Calculated properties

NbVB (001) surface (#139), 19.5 Å film
functional: r²SCAN
avg. NN distance r_NN: 2.376 Å
separation of the film's two opposite outermost atomic planes: 17.56 Å
shortest interatomic distance: 2.333 Å

Na4TlI5 (001) surface (#71), 11.5 Å film
functional: HSE
avg. NN distance r_NN: 3.150 Å
separation of the film's two opposite outermost atomic planes: 9.438 Å
shortest interatomic distance: 3.037 Å

WTiO4 (P21212), (100) surface, 7.0 Å film
functional: r²SCAN
avg. NN distance r_NN: 1.867 Å
separation of the film's two opposite outermost atomic planes: 6.981 Å
shortest interatomic distance: 1.819 Å

La3Ta2N6 (101) surface (#139), 4.0 Å film
functional: r²SCAN
avg. NN distance r_NN: 2.077 Å
separation of the film's two opposite outermost atomic planes: 3.297 Å
shortest interatomic distance: 1.881 Å

TaRhCuGa (110) surface (#216), 8.6 Å film
functional: r²SCAN
avg. NN distance r_NN: 2.555 Å
separation of the film's two opposite outermost atomic planes: 7.360 Å
shortest interatomic distance: 2.489 Å

CdHg2Se2Te (Cmc21), (110) surface, 6.6 Å film
functional: r²SCAN
avg. NN distance r_NN: 2.642 Å
separation of the film's two opposite outermost atomic planes: 5.072 Å
shortest interatomic distance: 2.599 Å

Ba2As, slab cut parallel to the (100) plane, about 10 Å thick, with La for the outermost Ba
functional: GGA-PBEsol
avg. NN distance r_NN: 3.173 Å
out-of-plane distance between the outermost atoms: 7.782 Å
distance from a substituent to the closest unsubstituted atom of the slab: 3.016 Å

Hf2Ni2Au (100) surface (#127), 3.5 Å film
functional: r²SCAN
avg. NN distance r_NN: 2.570 Å
separation of the film's two opposite outermost atomic planes: 2.054 Å
shortest interatomic distance: 2.504 Å

YB (100) surface (#63), 8.8 Å film
functional: r²SCAN
avg. NN distance r_NN: 2.117 Å
separation of the film's two opposite outermost atomic planes: 7.156 Å
shortest interatomic distance: 1.633 Å

Co, slab cut parallel to the (0001) plane, about 15 Å thick, with Fe for the outermost Co
functional: GGA-PBEsol
avg. NN distance r_NN: 2.303 Å
out-of-plane distance between the outermost atoms: 13.52 Å
distance from a substituent to the closest unsubstituted atom of the slab: 2.400 Å

MgVI4 (P2/m), sheet, 1 layer
functional: HSE06+D3
avg. NN distance r_NN: 2.871 Å
out-of-plane distance between the outermost atoms: 3.297 Å
a: 4.128 Å
b-axis length: 7.129 Å

MnB4 (010) surface (#58), 13.3 Å film
functional: GGA-PBEsol
avg. NN distance r_NN: 1.754 Å
separation of the film's two opposite outermost atomic planes: 12.69 Å
shortest interatomic distance: 1.623 Å

TaRu3 (0001) surface (#194), 6.5 Å film
functional: r²SCAN
avg. NN distance r_NN: 2.632 Å
separation of the film's two opposite outermost atomic planes: 4.264 Å
shortest interatomic distance: 2.586 Å

CaAuGa, slab cut parallel to the (100) plane, about 8 Å thick (on the ordered crystal's own axes), with Ba for the outermost Ca
functional: GGA-PBEsol
avg. NN distance r_NN: 2.769 Å
out-of-plane distance between the outermost atoms: 7.522 Å
distance from a substituent to the closest unsubstituted atom of the slab: 3.301 Å

BiIn2Sb3Te9 (#8), 2D form, 2 layers
functional: HSE06+D3
avg. NN distance r_NN: 2.964 Å
out-of-plane distance between the outermost atoms: 17.67 Å
mean layer spacing: 10.32 Å

Rh2NiAl4 (R-3m), (0001) surface, 20.0 Å film
functional: r²SCAN
avg. NN distance r_NN: 2.481 Å
separation of the film's two opposite outermost atomic planes: 18.21 Å
shortest interatomic distance: 2.451 Å

AgCuIn2S4 (100) surface (#121), 14.1 Å film
functional: r²SCAN
avg. NN distance r_NN: 2.358 Å
separation of the film's two opposite outermost atomic planes: 14.71 Å
shortest interatomic distance: 2.220 Å

Pd4Ni (101) surface (#139), 8.1 Å film
functional: r²SCAN
avg. NN distance r_NN: 2.600 Å
separation of the film's two opposite outermost atomic planes: 7.478 Å
shortest interatomic distance: 2.513 Å

FeB (Pnma), (001) surface, 7.9 Å film
functional: GGA-PBEsol
avg. NN distance r_NN: 1.905 Å
separation of the film's two opposite outermost atomic planes: 6.919 Å
shortest interatomic distance: 1.680 Å

MoCo2 (10-10) surface (#194), 4.0 Å film
functional: GGA-PBEsol
avg. NN distance r_NN: 2.308 Å
separation of the film's two opposite outermost atomic planes: 2.728 Å
shortest interatomic distance: 2.261 Å

BaSiO3 (001) surface (#19), 18.7 Å film
functional: HSE
avg. NN distance r_NN: 1.819 Å
separation of the film's two opposite outermost atomic planes: 16.58 Å
shortest interatomic distance: 1.587 Å

RuO2 (100) surface (#12), 13.8 Å film
functional: r²SCAN
avg. NN distance r_NN: 1.922 Å
separation of the film's two opposite outermost atomic planes: 13.24 Å
shortest interatomic distance: 1.885 Å

ScIrAl2, slab cut parallel to the (001) plane, about 14 Å thick (on the ordered crystal's own axes), with Tl for the outermost Al
functional: GGA-PBEsol
avg. NN distance r_NN: 2.608 Å
out-of-plane distance between the outermost atoms: 13.94 Å
distance from a substituent to the closest unsubstituted atom of the slab: 2.825 Å

Au2Cu2Sn3Bi (P3m1), (11-20) surface, 10.7 Å film
functional: r²SCAN
avg. NN distance r_NN: 2.655 Å
separation of the film's two opposite outermost atomic planes: 8.839 Å
shortest interatomic distance: 2.596 Å

LaCoC2 (010) surface (#9), 8.1 Å film
functional: r²SCAN
avg. NN distance r_NN: 1.811 Å
separation of the film's two opposite outermost atomic planes: 6.498 Å
shortest interatomic distance: 1.338 Å

LaPtGe2 (001) surface (#63), 8.8 Å film
functional: r²SCAN
avg. NN distance r_NN: 2.660 Å
separation of the film's two opposite outermost atomic planes: 6.937 Å
shortest interatomic distance: 2.449 Å

V6Mo2Mn (001) surface (#12), 12.6 Å film
functional: r²SCAN
avg. NN distance r_NN: 2.442 Å
separation of the film's two opposite outermost atomic planes: 11.66 Å
shortest interatomic distance: 2.317 Å

Al2TeSe4 (100) surface (#87), 11.2 Å film
functional: HSE
avg. NN distance r_NN: 2.430 Å
separation of the film's two opposite outermost atomic planes: 10.36 Å
shortest interatomic distance: 2.337 Å

ordered BaS0.2Se0.8 (100) surface (#71), 6.9 Å film
functional: HSE
avg. NN distance r_NN: 3.204 Å
separation of the film's two opposite outermost atomic planes: 4.593 Å
shortest interatomic distance: 3.116 Å

La3Pd2NiSn3 (10-10) surface (#189), 6.6 Å film
functional: r²SCAN
avg. NN distance r_NN: 2.828 Å
separation of the film's two opposite outermost atomic planes: 5.162 Å
shortest interatomic distance: 2.662 Å

Mn3Fe2Co, (010) film, about 8 Å thick (on the ordered crystal's own axes), with Cr for the outermost Mn
functional: GGA-PBEsol
remark: doubtful
avg. NN distance r_NN: 2.339 Å
out-of-plane distance between the outermost atoms: 6.069 Å
distance from a substituent to the closest unsubstituted atom of the slab: 2.264 Å

BaAuSbTe3 (010) surface (#11), 11.1 Å film
functional: r²SCAN
avg. NN distance r_NN: 2.866 Å
separation of the film's two opposite outermost atomic planes: 9.949 Å
shortest interatomic distance: 2.664 Å